DFT results

r²SCAN run on SnGe [P6₃mc, #186] (remark: doubtful: it includes the strain energy of another functional's geometry) finished: energy relative to the I-4m2 structure = -220.0 meV/atom